DFT results

Task: estimate the AM05 result for Ge5C7 in No. 25.
Answer: calculated band gap E_g 0.00 eV